- vitreous GeSe2, reaction Ge-Se + H2S → Ge-SH + H-Se of one molecule with one Ge-Se bond, at one 2.39 Å bond picked as typical, with the attacked Ge bonded to 4 Se, and the leaving Se to 1 Se and 1 Ge at an angle of 102° to the bond, before the molecule comes: r2SCAN+rVV10 (remark: a learned potential made the glass) partial charge of the attacked germanium from Bader analysis 0.96 e, q_Bader(leaving Se) -0.22 e
- vitreous GeSe, reaction Ge-Se + CH3OH → Ge-OCH3 + H-Se of one molecule with one Ge-Se bond, at one 2.41 Å bond picked for a low transition state and for a low product, with the attacked Ge bonded to 1 Se and 3 Ge, and the leaving Se to 2 Ge at an angle of 113° to the bond, in the product: r2SCAN+rVV10 (remark: a learned potential made the glass; the attacked bond doesn't fully break) partial charge of the attacked germanium from Bader analysis 0.82 e, q_Bader(leaving Se) -0.26 e, Bader charge on the O atom of the molecule -1.18 e, transferred-H Bader charge -0.01 e